Simulation summary

Si, complex of a substitutional platinum impurity and a hydrogen interstitial defect (Pt_Si–Hᵢ), charge 0, spin 1/2, about Cs symmetry, nucleus: Si with 4 Si at 2.35 to 2.36 Å, 5.94 Å from the atom with the most spin, mean of 2 alike; PBEsol on HSE06 geometries (remark: the isotropic part lacks core polarization); ²⁹Si isotropic hyperfine coupling constant -21.5 MHz; b(²⁹Si) (A∥ = a + 2b) -4.19 MHz